single Ti atom on freestanding pristine monolayer 1T-PtS2 by RPBE on r²SCAN+rVV10 geometries (remark: not checked against measurements; may not be converged) → barrier to pass through the sheet from its deepest site 2.48 eV
Si-I, pair made of substitutional B and O in an interstitial position, in its lowest form at each charge by DD-r²SCAN → relaxation volume (charge -1, Fermi level at the valence band top) -6.1 Å³, relaxation volume (charge -1, Fermi level at the conduction band bottom) -3.4 Å³, slope of the formation energy with tensile biaxial strain in the (001) plane (charge -1, Fermi level at the valence band top, minimum over orientations) 38 meV/%, slope of the formation energy with tensile biaxial strain in the (001) plane (charge -1, Fermi level at the valence band top, maximum over orientations) 53 meV/%, slope of the formation energy with tensile strain under uniaxial stress along [110] (charge -1, Fermi level at the valence band top, minimum over orientations) -37 meV/%, slope of the formation energy with tensile strain under uniaxial stress along [110] (charge -1, Fermi level at the valence band top, maximum over orientations) 80 meV/%
gas-phase dissociative electron attachment e⁻ + Si(NMe2)3(NEtMe) → Si(NMe2)3⁻ + NEtMe by PBE0-D3(BJ)//ωB97X-D3(BJ) (remark: not checked against measurements) → thermochemical threshold energy at 0 K 3.08 eV
amorphous In-Ga-Zn-O (In:Ga:Zn = 3:1:1), O atom (bonded to 2 In and 1 Zn at 1.92 to 2.10 Å), defect-free, quenched sample 4 by r²SCAN (remark: such values missed their lab check; a learned potential made the glass) → quadrupole coupling C_Q of ¹⁷O 4.40 MHz, field-gradient asymmetry η 0.43
the gas-phase reaction Al(CH3CH(CH2)CH3)2(MeCp) → Al(MeCp) + CH3CH(CH3)CH2CH2CH(CH3)CH3 by optB88-vdW//PBE0-D3(BJ) (remark: not checked against measurements) → reaction enthalpy at 298 K 30.0 kJ/mol
H2 adsorbed on Si-terminated Mo3Si(110) by RPBE//rev-vdW-DF2 (remark: the same calculation in rev-vdW-DF2 missed its lab check) → adsorption energy (negative if bound) -0.16 eV
dissociation of adsorbed Si3H8 into adsorbed SiH3SiHSiH3 and an adsorbed H atom on Ni-terminated δ-Ni2Si(100) (axes b < a < c) by harmonic transition-state theory on r²SCAN+rVV10//rev-vdW-DF2 (remark: the same calculation in rev-vdW-DF2 missed its lab check on barriers; the barrier may be too low, as DFT didn't follow the whole path; it probably has a faster way to split) → log10 of the reaction probability per collision from the gas (300 °C) 0.0
CH3CCH adsorbate on Ni(111) by rev-vdW-DF2 → zero-point energy change on adsorption 0.03 eV, net Bader charge on the adsorbate -0.54 e, work function change on adsorption (one adsorbate per 0.85 nm²) -0.69 eV, highest harmonic wavenumber of the adsorbate 2998 cm-1
gaseous triethoxyarsine (As(OEt)3), C atom (bonded to 3 H and C; one of 3 alike), isolated molecule by RPBE ΔSCF on r²SCAN+rVV10 geometries (remark: its lab check passed, but lacked some of these elements) → core-level C 1s binding energy (from the vacuum level, calibrated to one measured line) 290.52 eV, core-level C 1s binding-energy shift (relative to C bonded to 4 H in gaseous CH4) -0.32 eV
HfVSi in P4/nmm, #129, r2SCAN structure by r²SCAN + Boltzmann transport with a constant mean free path (remark: this method missed its lab check; so anisotropic that a polycrystal's value can lie far from the mean) → apparent carrier density from the size of the mean Hall coefficient at 295 K 4.17 ×10²² cm⁻³, Hall mobility at 295 K per nm of mean free path 0.906 cm²/(V s)
AlHI(ads) on RhAl(110) with Al/Rh termination by rev-vdW-DF2 (remark: a bond is so stretched that an adsorbate may be little more than its pieces) → shortest bond from adsorbate Al to surface Rh 2.39 Å, shortest bond from adsorbate Al to surface Al 2.92 Å, shortest bond from adsorbate H to surface Rh 1.65 Å, Al-I bond length within the adsorbate 2.48 Å
Ru in P63/mmc, Ti-Ti pair (Ti on Ru's site), 96-site supercell, 5.06 Å apart, on lattice sites 5.06 Å apart, sharing 1 host neighbour by PBEsol on rescaled r²SCAN geometries (remark: the same calculation in r2SCAN missed its lab check on indium's pairs in Cu and Ag) → binding energy (positive if they attract) -0.005 eV
wurtzite BeO with Zn on 4.17% of the cation sites, stress-free, one quasi-random Be46Zn2O48 cell, single domain by GGA-PBEsol (remark: not checked against measurements) → piezoelectric constant d33 1.2 pm/V, piezoelectric constant d31 -0.7 pm/V, piezoelectric constant d15 -0.8 pm/V, piezoelectric constant d33,f of a clamped film (along c) 0.91 pm/V
wurtzite AlN with Zn on 12.5% of the cation sites and Mo on 4.17% of the cation sites, stress-free, one quasi-random Al40Zn6Mo2N48 cell by HSE → longitudinal sound speed along c at open circuit 9.55 km/s
the reaction CHC(C)NH2* → CC(C)NH2* + H* on Co(0001) by harmonic transition-state theory on rev-vdW-DF2 (remark: this method missed its lab check on barriers) → log10 of the forward rate constant in s⁻¹ (200 °C) 7.6, log10 of the forward rate constant in s⁻¹ (300 °C) 8.6, log10 of the forward rate constant in s⁻¹ (400 °C) 9.3, log10 of the backward rate constant in s⁻¹ (300 °C, per site at unit coverages) 8.7
GeOI2⁻(g) → GeOI⁻(g) + I(g) by ωB97M-V//ωB97X-D3(BJ) (remark: not checked against measurements) → dissociation energy at 0 K 1.09 eV